Computed values

Formula, Case, Functional, Remark, Energy of the molecule beside the bond before it reacts (relative to the free gas and the empty glass) [eV]
HfO2 (amorphous), "reaction Hf-O + H2 → Hf-H + H-O of one molecule with one Hf-O bond, breaking one 1.92 Å bond, chosen for its low saddle-point energy, between an attacked Hf with 7 O ligands and a leaving O linking 2 Hf at an angle of 113°", rev-vdW-DF2 on r2SCAN+rVV10 geometries, not checked against measurements; a learned potential made the glass; the search is unsure in glasses with a metal, 0.03